AlZnPd [#216] by MACE-MPA-0 (machine-learned potential) -> shear modulus (Hill average) 11.39 GPa, Young's modulus (Hill average) 32.77 GPa, elastic constant C11 97.37 GPa, elastic constant C12 83.64 GPa, elastic constant C44 16.00 GPa, Poisson's ratio (Hill average) 0.438
zinc-blende CdSe [F-43m] by PBE+D4 -> shear modulus (Hill average) 13.90 GPa, Young's modulus (Hill average) 38.21 GPa, elastic constant C11 60.89 GPa, elastic constant C12 45.50 GPa, elastic constant C44 20.64 GPa; vs measured: CdSe (F-43m): Young's modulus 53 GPa (film, on GaSb (211)B substrate, nanoindentation); CdSe (P63mc): shear modulus 15 GPa (polycrystal, 298 K)
In₂LaN₃ [#164] by PBE -> shear modulus (Hill average) 56.10 GPa, Young's modulus (Hill average) 147.9 GPa, elastic constant C11 226.4 GPa, elastic constant C12 98.39 GPa, elastic constant C13 82.01 GPa
Ni₃Y [#221] by PET-OMat-S (machine-learned potential) -> shear modulus (Hill average) 54.82 GPa, Young's modulus (Hill average) 142.4 GPa, elastic constant C11 170.0 GPa, elastic constant C12 91.80 GPa, elastic constant C44 68.73 GPa, Poisson's ratio (Hill average) 0.299
Pb₃S₂Se [#164] by PBEsol -> shear modulus (Hill average) 32.02 GPa, Young's modulus (Hill average) 81.12 GPa, elastic constant C11 98.81 GPa, elastic constant C12 30.04 GPa, elastic constant C13 45.20 GPa
Zr2Mo5CrN8 [P2/m] by PET-OMat-S (machine-learned potential) -> shear modulus (Hill average) 171.2 GPa, Young's modulus (Hill average) 427.7 GPa, Poisson's ratio (Hill average) 0.249, longitudinal speed of sound in a polycrystal 7.887 km/s, transverse speed of sound in a polycrystal 4.560 km/s, elastic Debye temperature 690.1 K
Cu₇MnSb₄ [#38] by PET-OMat-S (machine-learned potential) -> shear modulus (Hill average) 35.59 GPa, Young's modulus (Hill average) 94.71 GPa
Pb3CdS4 [R-3m] by PET-MAD-S 1.6 (machine-learned potential) -> shear modulus (Hill average) 22.80 GPa, Young's modulus (Hill average) 60.80 GPa, elastic constant C11 84.20 GPa, elastic constant C12 48.74 GPa, elastic constant C13 47.87 GPa, elastic constant C33 89.76 GPa
TiAlSrLaO₆ [#216] by SevenNet-0 (machine-learned potential) -> shear modulus (Hill average) 98.63 GPa, Young's modulus (Hill average) 249.7 GPa, elastic constant C11 291.5 GPa, elastic constant C12 121.0 GPa, elastic constant C44 108.7 GPa, Poisson's ratio (Hill average) 0.266
zinc-blende HgS by r2SCAN -> shear modulus (Hill average) 13.93 GPa, Young's modulus (Hill average) 38.69 GPa, elastic constant C11 67.10 GPa, elastic constant C12 53.04 GPa, elastic constant C44 21.97 GPa, Poisson's ratio (Hill average) 0.388; vs measured: C11 81.3 GPa (β, 300 K), C12 62.2 GPa (cubic), C44 26.4 GPa (β, 300 K)
Ti₂GeO₆ [#5] by rigid-ion Morse (force field) (remark: doubtful) -> shear modulus (Hill average) 18.60 GPa, Young's modulus (Hill average) 52.44 GPa, Poisson's ratio (Hill average) 0.410, longitudinal speed of sound in a polycrystal 6.782 km/s, transverse speed of sound in a polycrystal 2.654 km/s, elastic Debye temperature 338.9 K
YLuO₂F₂ [#160] by SevenNet-0 (machine-learned potential) -> shear modulus (Hill average) 62.93 GPa, Young's modulus (Hill average) 163.5 GPa, elastic constant C11 231.3 GPa, elastic constant C12 100.6 GPa, elastic constant C13 94.43 GPa, elastic constant C33 187.6 GPa